DFT results

niobium silicide (NbSi2) (P6_222, No. 180), vacancy-assisted Cu migration, substituting for Nb, as a complex with a vacant Nb site by PBEsol on r2SCAN geometries (remark: not checked against measurements) -> impurity–vacancy binding energy (positive if attractive) 0.10 eV
decomposition of adsorbed Al(CH3CH(CH2)CH3)(CH2CHCH2) to adsorbed Al(CH2CHCH2) and CH3CH(CH2)CH3 on aluminum-terminated Ni2Al3(10-11) by r2SCAN+rVV10//rev-vdW-DF2 (remark: the same calculation in rev-vdW-DF2 missed its lab check) -> reaction barrier measured from the adsorbed reactant 0.87 eV
niobium nitride (NbN) (P-6m2, No. 187), vacancy-assisted Cr migration, substituting for Nb, as a complex with a vacant Nb site by PBEsol on r2SCAN geometries (remark: not checked against measurements) -> impurity–vacancy binding energy (positive if attractive) -0.22 eV
Ge_Cu substitutional defect at the coincidence interface of θ-CuAl2(001) terminated by Al and two graphene layers, one solute per 1.08 nm² of interface, 3:20 surface-cell match, rotation angle 15°, graphene under 3.5% and -0.4% in-plane strain by r2SCAN+rVV10 (remark: not checked against measurements; an idealized interface, with no sites tried inside the graphene) -> bulk-to-free-surface segregation energy of a substitutional solute, bulk CuAl2 to CuAl2 fracture surface (negative ⇒ segregation favoured) -0.36 eV
Ge–O bond scission in Ge(SiH3)3-OH, a molecular model of SiGe, via acidic hydrolysis with H3O⁺ in water, plus 3 explicit H2O, etchant conc. 1 M, proceeding associatively by ωB97M-V/SMD//B3LYP-D4 (remark: this method missed its lab check) -> relative Gibbs energy of the pre-reactive complex (25 °C, separated reactants as zero) 21.2 kJ/mol, G(TS1) − G(separated reactants) for Ge–O bond formation with H transfer at 25 °C 35.1 kJ/mol, ΔG‡ of the second TS (Ge–O scission with H transfer, 25 °C) measured from the separated reactants 31.4 kJ/mol, ΔG_PC relative to isolated reactants (T = 25 °C) 19.6 kJ/mol
the reaction CH2CH(O)CCH* + O* → CHCCH(CH)O* + OH* on Ir(100) by rev-vdW-DF2 -> d(C–H) at the transition state for the bond being cleaved 1.35 Å, d_TS(H-O), forming bond 1.36 Å, magnitude of the imaginary frequency at the transition state in the rigid-slab approximation 1514 cm^-1, net adsorbate charge at the transition state from Bader analysis -1.56 e, ΔZPE‡ (forward) -0.20 eV
amorphous In-Zn mixed oxide with a molar In-to-Zn ratio of 1:3, O atom (bonded to 1 In and 3 Zn; 3.37 Å from the defect) at an O vacancy (charge +2; the missing O was bonded to 1 In and 2 Zn; nearest metals Zn at 2.2 Å, In at 2.2 Å, Zn at 2.2 Å, Zn at 2.5 Å and Zn at 2.8 Å) by HSE06 on r2SCAN geometries (remark: such values missed their lab check; a learned potential made the glass) -> C_Q (e²qQ/h) of ¹⁷O -1.81 MHz
amorphous InGaZnO4 with 6.9 OH per nm², surface Ga atom (bonded to 4 O; 4.7 Å below the adsorbate-free surface's top heavy atom) beside the adsorbed product of the step O-H* + O-AlMeCl* → (O)2AlCl* + CH4 (earlier: AlMe2Cl monomer binds at O-H and loses Me as CH4), coverage 0.86 per nm² by r2SCAN ΔSCF on r2SCAN+rVV10 geometries (remark: its lab check passed, but had no case like this; one small patch, and a learned potential made the glass; the surface is metastable, as it has a lower form; its calibration, in a metal, may not carry over; the product may have lower forms) -> BE(Ga 2p3/2) relative to E_vac of the surface prior to adsorption (single-line experimental calibration) 1121.51 eV
CH3CH2I adsorbed on the (0001) surface of ruthenium precovered with 0.6 p-cymene per nm², 1.59 nm² cell, cymene: p-cymene by optB88-vdW//rev-vdW-DF2 (remark: the same calculation in rev-vdW-DF2 missed its lab check on clean surfaces; the clean surface's cell may differ in width) -> change in E_ads with respect to the pristine surface (positive = less strongly bound) 0.06 eV
gas-phase silylation reaction MoOCl3 + SiH2Cl2 → MoO(SiHCl2)Cl2 + HCl by PBE0-D3(BJ)//ωB97X-D3(BJ) (remark: not checked against measurements) -> heat of reaction ΔH at 298 K 52.9 kJ/mol
clean anatase TiO2(101) surface, Si atom (bonded to H and 3 Cl) of intact adsorbed SiHCl3, 0.86 nm⁻² coverage by HSE06 ΔSCF on r2SCAN+rVV10 geometries (remark: its lab check passed, but had no case like this; at best metastable, as a reacted form is lower) -> BE(Si 2p3/2) relative to E_vac of the surface prior to adsorption (single-line experimental calibration) 109.04 eV
amorphous In-Ga mixed oxide with a molar In-to-Ga ratio of 1:5, Ga atom (with a share of the trapped electrons; neighbours O at 1.82, 1.92 and 2.02 Å; nearest metal Ga at 2.56 Å; 1.54 Å from the defect) at an O vacancy (charge 0; the missing O was bonded to 3 Ga; nearest metals Ga at 1.5 Å, Ga at 1.8 Å, Ga at 2.4 Å, Ga at 2.9 Å and In at 3.6 Å) by r2SCAN ΔSCF (remark: not checked against measurements; a learned potential made the glass) -> Ga 2p chemical shift in binding energy, referenced to the average of all Ga sites in the defect-free film -0.48 eV
4H-SiC (P6_3mc, No. 186), Si-site vanadium neighboring a C-site vacancy, minimum-energy configuration at every charge state by r2SCAN (remark: not checked against measurements) -> algebraically smallest eigenvalue of P_ij, the elastic dipole tensor, in the -1 charge state with E_F at the valence-band edge (positive if the crystal expands) -14.1 eV, elastic dipole P_mid (intermediate eigenvalue, positive for outward expansion of the crystal), charge -1, E_F = VBM 4.9 eV, largest principal value of the elastic dipole tensor in charge state -1 with the Fermi level at the VBM (positive for lattice expansion) 4.9 eV
Si(100)-(2×1), with one Br on each dimer atom, one impact of a neutral 25 eV He atom, incident along the normal, aimed at a point 0.1 Å from the highest Si atom, on a line that passes 0.77 Å from Br 2.1 Å above the top and 0.10 Å from Si at the top, slab at 0 K, at the moment of the greatest force on the projectile by r2SCAN molecular dynamics (remark: one trajectory, not a mean) -> force on the incident particle 35.1 eV/Å, internuclear distance between the projectile and the closest Br atom 1.14 Å, projectile KE 10.50 eV
hydroxylated α-Al2O3(0001) surface with 15.3 bridging OH groups per nm², C atom (in a molecule with no bond to the surface; bonded to 2 C and Si) of intact adsorbed SiPh(OMe)3, 0.73 nm⁻² coverage by r2SCAN+rVV10 -> bonded C–C distance 1.40 Å, bond distance R(C–Si) 1.84 Å, perpendicular height above the outermost heavy atom of the adsorbate-free substrate 3.2 Å
glassy CaMgSi2O6, reaction Ca-O + NH3 → Ca-NH2 + H-O of one molecule with one Ca-O bond, representative site with a 2.44 Å Ca–O bond, target Ca bound to 5 O, leaving O bound to 1 Si, 1 Mg and 2 Ca inclined at 90°, 95° and 123° to the bond by transition-state theory on r2SCAN+rVV10 (remark: not checked against measurements; a learned potential made the glass; other bonds change too; may be several orders of magnitude too high; the search is unsure in glasses with a metal; a higher saddle may lie on the way; no tunnelling or back reaction) -> base-10 logarithm of the unimolecular rate constant in s⁻¹ for reaction of the pre-reactive complex at 25 °C -16.8, log₁₀ of the pseudo-first-order rate constant per bond in s⁻¹, in equilibrium with gas at 1 bar and 25 °C -31.4
isolated Pt adatom at the B-type step (triangular microfacet) on Hf(0001) by transition-state theory on RPBE with PBEsol's prefactor (remark: the same calculation in r2SCAN+rVV10 missed its lab check on barriers; the program warned about an electronic state) -> jump rate per path over the step edge to the lower terrace at 25 °C 4.3e-11 s⁻¹, jump rate per path over the step edge to the lower terrace at 100 °C 1.6e-06 s⁻¹, jump rate per path over the step edge to the lower terrace at 250 °C 0.25 s⁻¹, jump rate per path over the step edge to the lower terrace at 400 °C 200 s⁻¹
the reaction SiH3CH3* → CH3* + SiH3* on Si-terminated NiSi2(111) precovered with 1.7 PF3 per nm², 1.15 nm² cell by harmonic transition-state theory on r2SCAN+rVV10//rev-vdW-DF2 (remark: the same calculation in rev-vdW-DF2 missed its lab check on clean surfaces' barriers; an adsorbed state may be short-lived) -> common logarithm of the rate constant of the back reaction in s⁻¹ per site, at 300 °C and unit coverages -11.4
amorphous Ga-Zn mixed oxide with a molar Ga-to-Zn ratio of 5:1, O atom (bonded to 2 Ga and 1 Zn at 1.81 to 2.07 Å), undefected host, quenched structure no. 8 by LAK on r2SCAN geometries (remark: such values missed their lab check; a learned potential made the glass) -> C_Q (e²qQ/h) of ¹⁷O 4.33 MHz
(110) ZnF2 surface, ligand transfer F* + SnCl4 → Cl* + SnFCl3, which hands Cl to a top Zn atom (originally bonded to 5 F), surface unit cell of 1.65 nm² by transition-state theory on HSE06-D3(BJ)//r2SCAN+rVV10 (remark: r2SCAN+rVV10 missed its lab check on barriers; a higher saddle may lie on the way; the products lie above the transition state) -> log10(k/s⁻¹) from the adsorbed state at 150 °C 10.0, log10(k/s⁻¹) from the adsorbed state at 250 °C 10.4, log10(k/s⁻¹) from the adsorbed state at 350 °C 10.6
aluminum arsenide (AlAs) (F-43m, No. 216), sheared along [11-2] on the (111) plane with hydrostatic pressure held at 8 GPa, remaining stresses relaxed, stress and strain referenced to the hydrostatically compressed crystal by r2SCAN -> volume strain ε_V under 21% applied shear strain -1.6 %, volume strain ε_V under 24.5% applied shear strain -2.2 %, volume strain ε_V under 28% applied shear strain -2.9 %, volume strain ε_V under 31.5% applied shear strain -3.8 %, volume strain ε_V under 35% applied shear strain -4.7 %, volume strain ε_V under 38.5% applied shear strain -5.8 %
Bi3SbTe6 (R-3m, No. 166), Zn interstitial, ordered compound, μ_i set to the pure elements by HSE06 (remark: a lower state may be missing; not checked against measurements) -> formation energy with the Fermi level at midgap -0.09 eV, stable charge state q at midgap E_F 2 e, defect formation energy at the valence band maximum (q = +2) -0.81 eV, defect formation energy at the valence band maximum (q = 0) 0.23 eV
polar o-HfO2 co-doped on the cation sublattice with Ca (6.25%) and Nb (12.5%), σ = 0, one Hf26Nb4Ca2O64 SQS supercell, coherent polarization reversal with polar/spacer layer exchange by HSE06 on r2SCAN+rVV10 geometries (remark: not checked against measurements; may be too low, as this method's own top may lie elsewhere; another path to the same state is lower) -> switching barrier E_b 22.5 meV per formula unit
TiN(111), with a full layer of NH in the places of the next N, surface N atom (bonded to 2 H and 3 Ti; donating 2 H bonds to O; 0.1 Å above the adsorbate-free surface's top heavy atom) beside reacted MeSO3H (split into CH3O3S (with no bond to the surface) and H (on N)), coverage 1.08 per nm² by r2SCAN ΔSCF on r2SCAN+rVV10 geometries (remark: its lab check passed, but had no case like this; an idealized termination; other products may be lower) -> binding energy of the N 1s photoemission line (zero at the Fermi level, calibrated using one measured line) 397.69 eV, N 1s chemical shift referenced to the substrate's own N 1s line 0.47 eV, ΔBE_initial(N 1s) vs. substrate peak -0.62 eV, final-state relaxation term in BE(N 1s) − BE(substrate N 1s) 1.09 eV
interstitial N near the interface of HfO2/SiO2 on Si(001) (model 2), 0.3 Å into the amorphous SiO2 from interface 3, the second interface of SiO2 with HfO2, bonded to 1 Hf + 1 O + 1 Si at charge 0, bonded to 1 O + 2 Si at charge -1 by TASK (remark: one site in one model; shallow levels aren't counted; its depth differs with its charge) -> charge state stable for all Fermi levels in the Si band gap -1 e
oxygen vacancy with added NH near the interface of orthorhombic HfO2(100) on amorphous SiO2, in o-HfO2, 0.7 Å away from interface 1 by TASK (remark: one site in one model; the passivant doesn't stay bonded at the defect; includes a wider rearrangement of the stack; its depth differs with its charge; the same calculation in HSE06 missed its lab check) -> Fermi energy, from the orthorhombic HfO2 VBM, at which charge states +6 and +4 are equally stable 1.07 eV
hydroxylated (101) surface of α-cristobalite SiO2, 4.9 OH nm⁻², all single silanols, reaction O-Sb(OEt)2* + Sb(SiMe3)3 → O-Sb(OEt)(Sb(SiMe3)2)* + SiMe3(OEt) (ligand swap with a co-reactant; following O-H* + Sb(OEt)3 → O-Sb(OEt)2* + EtOH; the grafted Sb is bonded to one O of the surface), surface cell area 1.63 nm² by ωB97M-V//r2SCAN+rVV10 (remark: not checked against measurements) -> forward reaction barrier from the adsorbed state 1.41 eV, apparent activation energy (TS relative to the separated reactants) 0.43 eV, reverse barrier from the adsorbed products 0.95 eV
Nb (Im-3m, No. 229), one fluorine atom captured by a single vacancy by r2SCAN (remark: not checked against measurements) -> common logarithm of the vacancy content per matrix atom that puts half of the F in F–vacancy complexes at 100 °C -22.4, common logarithm of the vacancy content per matrix atom that puts half of the F in F–vacancy complexes at 400 °C -12.6, common logarithm of the vacancy content per matrix atom that puts half of the F in F–vacancy complexes at 800 °C -8.1
V_O in a-In-Ga-O (In:Ga = 1:1), realization no. 3 of the 180-atom cell by r2SCAN + transition-state theory (remark: a learned potential made the glass; not checked against measurements; corrected for the glass's own relaxation) -> Arrhenius pre-exponential of the diffusivity as log10(D_0 in cm²/s), q = +2, T = 100–400 °C -0.5
tantalum carbide (Ta2C) (P-3m1, No. 164), N interstitial, in equilibrium with N2 at 1 bar, compound phases excluded by r2SCAN (remark: not checked against measurements; beyond the dilute limit, so only a formal value) -> common logarithm of the equilibrium N-to-host atom ratio in solid solution at 100 °C 10.7, common logarithm of the equilibrium N-to-host atom ratio in solid solution at 400 °C 3.7, common logarithm of the equilibrium N-to-host atom ratio in solid solution at 800 °C 0.5
Ti (P6_3/mmc, No. 194), additional atom of silver, on a Ti site, having kicked out the Ti atom by r2SCAN -> Ag magnetic moment 0 μ_B, relaxation volume ΔV_rel 16.2 Å^3, shortest Ag-Ti interatomic distance 2.83 Å
fluorine-terminated bixbyite-type In2O3(111) with a F surface density of 10.1 nm⁻², etch step HCl(g) → Cl (on 1 In) + H (on 1 O) (HCl splitting its H-Cl bond, starting over In and O), surface unit cell of 1.78 nm² by r2SCAN+rVV10 (remark: not checked against measurements; the surface has many forms, and lower ones may exist) -> E_ads before reaction (negative = bound) -0.47 eV, energy change from the separated reactants to the product -0.92 eV